At the DFT (r2SCAN) level, Nb4Ge3 [I-43d] shows a net spin moment of 0.0 μB/atom.
At the r2SCAN+rVV10 level, Y$_2$TaTe$_5$ [#2] shows a volume of 33 A^3/atom.
At the DFT (r2SCAN) level, Sc$_{10}$Mg$_2$Co$_7$B$_{16}$ [#191] shows a mass density of 4.47 g/cm^3, a formation energy ΔE$_{cp}$ relative to the most competing phases of 120 meV/atom, an atomization energy per atom of 5.58 eV/atom and a density of states at the Fermi energy of 0.37 per eV per atom.
At the DFT (r2SCAN) level, W$_7$Si$_3$ [#129] shows a ΔE$_f$ of -0.1 eV/atom.
According to DFT (r2SCAN), Hf$_3$O$_4$ [#36] has a ΔE$_f$ of -3.2 eV/atom.
At the r2SCAN+U level, BaNi2TiO6 [C2/m] shows a maximum local magnetic moment of 1.66 μ_B, a J$_s$ of 0.07 T, a magnitude of the spin polarisation of the Fermi-level density of states of 96 % and an energy of the lowest non-ferromagnetic order relative to the ferromagnetic state of -43 meV per magnetic atom.
According to r2SCAN+rVV10, Al$_3$CO$_2$ [#143] (spin-unpolarized) has a mass density of 3.33 g/cm^3, an atomization energy per atom of 5.94 eV/atom and a density of states at the Fermi energy of 0.086 per eV per atom.
According to PBEsol+DMFT at 600 K with a fixed double counting, paramagnetic, NiPd$_2$ [#62] (double counting: fixed, bands: pbesol, kelvin: 600) has a DMFT bandgap E$_g$ in the PM phase of 0.0 eV, a mass renormalisation factor within DMFT of 1.90, a γ$_{DMFT}$ per f.u. of 40.5 mJ/(mol K²), a largest PM-state long-lived site magnetic moment along one axis calculated with DMFT of 0.67 μ_B and a maximum root-mean-square z component of the instantaneous local moment in DMFT of 1.08 μ_B.
At the DFT (r2SCAN) level, Fe9Co3Pt4 [Pm-3m] shows a mass density of 11.68 g/cm^3, a formation energy ΔE$_{cp}$ relative to the most competing phases of 85 meV/atom, an atomization energy per atom of 5.11 eV/atom and a density of states at the Fermi energy of 0.89 per eV per atom.
At the DFT (r2SCAN) level, the (3-1-21) surface of Fe8Si [R-3] shows a work function of 3.9 eV.
According to G0W0@r2SCAN, ReSi$_{18}$N$_{30}$H$_{11}$ [#1] (start: r²SCAN) has a smallest direct energy gap from single-shot GW with r²SCAN orbitals and eigenvalues of 2.45 eV.
According to DFT (r2SCAN), BaSnSb$_2$S$_6$ [#11] has a ΔE$_f$ of -0.7 eV/atom.
At the DFT (r2SCAN) level, Cs$_9$(CN)$_2$I$_7$ [#147] shows a mass density of 4.18 g/cm^3 and an atomization energy per atom of 3.33 eV/atom.
At the DFT (r2SCAN) level, Y$_2$Nb$_2$O$_7$ [#227] shows a ΔE$_f$ of -3.3 eV/atom.
At the r2SCAN+D4 level, TiIBr [#156] shows a volume of 30 A^3/atom.
At the AFQMC on the volume (with the RPA's size correction) level, LuAlB$_2$O$_6$ [#15] shows an AFQMC equilibrium volume of 8.50 A^3/atom, an AFQMC volume correction of 0.6 % and a B$_{AFQMC}$ of 234 GPa.